ruthenium diselenide (100) [Pa3̄] with an indium nitride (112̄0) [P6₃mc] overlayer
functional: r2SCAN+rVV10 with HSE06 band edges
VBM of InN relative to RuSe₂: -0.308 eV
CBM of InN relative to RuSe₂: -0.850 eV

Ba₄Sb₂O(001) [I4/mmm] with a zirconia(001) [P4₂/nmc] overlayer
functional: r2SCAN+rVV10 with HSE06 band edges
VBM of ZrO₂ relative to Ba₄Sb₂O: -3.74 eV
CBM of ZrO₂ relative to Ba₄Sb₂O: 0.995 eV

P63/mmc YSF(0001) on Fd-3m Si(110), fit 2
functional: r2SCAN+rVV10 with HSE06 band edges
VBM of YSF relative to Si: -2.47 eV
CBM of YSF relative to Si: -0.0517 eV

boron nitride (0001) [P6₃/mmc] with a boron(101̄1) [R3̄m] overlayer
functional: r2SCAN+rVV10 with HSE06 band edges
VBM of B relative to BN: 2.37 eV
CBM of B relative to BN: -1.10 eV

indium phosphide (111)A [F4̄3m] with a strontium fluoride (111) [Fm3̄m] overlayer, fit 3
functional: r2SCAN+rVV10 with HSE06 band edges
VBM of SrF₂ relative to InP: -5.29 eV
CBM of SrF₂ relative to InP: 2.40 eV
measured: the interface of SrF2 with InP: valence band offset 6.4 eV (in size, (001) face, photoemission), conduction band offset 3.46 eV (in size, (001) face, photoemission)

Pnma MgB4(101) on P42/mnm TiO2(100)
functional: r2SCAN+rVV10 with HSE06 band edges
VBM of MgB₄ relative to TiO₂: 3.03 eV
CBM of MgB₄ relative to TiO₂: 0.332 eV

R-3m Ca2AsI(0001) on R-3m Sb2Te3(0001)
functional: r2SCAN+rVV10 with HSE06 band edges
VBM of Ca₂AsI relative to Sb₂Te₃: -0.375 eV
CBM of Ca₂AsI relative to Sb₂Te₃: 1.52 eV

barium stannate (100) [Pm3̄m] with an osmium diantimonide (101) [Pnnm] overlayer
functional: r2SCAN+rVV10 with HSE06 band edges
VBM of OsSb₂ relative to BaSnO₃: 2.74 eV
CBM of OsSb₂ relative to BaSnO₃: 1.04 eV

lanthanum oxide (110) [Ia3̄] with a germanium nitride (101̄0) [P31c] overlayer
functional: r2SCAN+rVV10 with HSE06 band edges
VBM of Ge₃N₄ relative to La₂O₃: 0.963 eV
CBM of Ge₃N₄ relative to La₂O₃: -0.124 eV

Sr₂ZnN₂(001) [I4/mmm] with a strontium titanate (100) [Pm3̄m] overlayer
functional: r2SCAN+rVV10 with HSE06 band edges
VBM of SrTiO₃ relative to Sr₂ZnN₂: -1.09 eV
CBM of SrTiO₃ relative to Sr₂ZnN₂: 0.623 eV

hafnium oxide (110) [Fm3̄m] with a silica(100) [I4̄2d] overlayer
functional: r2SCAN+rVV10 with HSE06 band edges
VBM of SiO₂ relative to HfO₂: -0.660 eV
CBM of SiO₂ relative to HfO₂: 1.74 eV

lanthanum indate (001) [Pnma] with a Ba₄Ta₂O₉(101̄0) [P6₃/m] overlayer
functional: r2SCAN+rVV10 with HSE06 band edges
VBM of Ba₄Ta₂O₉ relative to LaInO₃: 0.855 eV
CBM of Ba₄Ta₂O₉ relative to LaInO₃: 2.11 eV

yttrium scandate (110) [Pnma] with a GST124(0001) [R3̄m] overlayer
functional: r2SCAN+rVV10 with HSE06 band edges
VBM of GeSb₂Te₄ relative to YScO₃: 1.72 eV
CBM of GeSb₂Te₄ relative to YScO₃: -4.36 eV

aluminum fluoride (101̄4) [R3̄c] with a silicon(110) [Fd3̄m] overlayer
functional: r2SCAN+rVV10 with HSE06 band edges
VBM of Si relative to AlF₃: 6.08 eV
CBM of Si relative to AlF₃: -3.55 eV

tantalum(V) nitride (001) [Cmcm] with a calcium monophosphide (101̄0) [P6̄2m] overlayer
functional: r2SCAN+rVV10 with HSE06 band edges
VBM of CaP relative to Ta₃N₅: 2.15 eV
CBM of CaP relative to Ta₃N₅: 0.945 eV

nickel ferrite (011) [Imma] [spinel (111)] with a lithium oxide (111) [Fm3̄m] overlayer
functional: r2SCAN+rVV10 with HSE06 band edges
VBM of Li₂O relative to NiFe₂O₄: -0.490 eV
CBM of Li₂O relative to NiFe₂O₄: 3.66 eV